Computed values

According to r2SCAN+U, Co3Mn5O16 in Cm has a bulk modulus K of 156 GPa. At the r²SCAN level, Zn₂MgO₃ in R3m, no. 160 shows a bulk modulus K of 141 GPa. According to r2SCAN+U, SrAc2MoO6 in P21/c has a bulk modulus K of 130 GPa. According to r²SCAN, ordered Mg₀.₅Zn₀.₅S in P3m1, no. 156 has a bulk modulus K of 68 GPa. At the r2SCAN+rVV10 level, MoK₂O₂F₄ in Cm, no. 8 shows a bulk modulus K of 37 GPa. According to r²SCAN, PrLiO₂ in P2₁/c, no. 14 has a bulk modulus K of 113 GPa. At the r²SCAN level, V₆HfLi₂N₉ in P6₃/mcm, no. 193 shows a bulk modulus K of 267 GPa. According to r2SCAN+rVV10, K₃O₂Br in P4/mmm, no. 123 has a bulk modulus K of 26 GPa. At the r2SCAN+rVV10 level, HgTl₂S₄ in P4̄2m, no. 111 shows a bulk modulus K of 35 GPa. According to r²SCAN, Be₂GeN₂ in Cmc2₁, no. 36 has a bulk modulus K of 139 GPa. According to r²SCAN, MgGeB₂O₆ in R3̄, no. 148 has a bulk modulus K of 168 GPa. At the r²SCAN level, Al2PON3 in P21/m shows a bulk modulus K of 192 GPa. At the GGA-PBEsol level, Al₃Cu₂Pr in P6/mmm, no. 191 shows a bulk modulus K of 103 GPa. At the r²SCAN level, Hg3V2O6 in P-1 shows a bulk modulus K of 46 GPa. At the GGA-PBEsol level, Cu₄Mg₄LiGe₄ in P4̄3m, no. 215 shows a bulk modulus K of 79 GPa. According to r2SCAN+rVV10, Co₂CaO₄ in P2/m, no. 10 has a bulk modulus K of 169 GPa.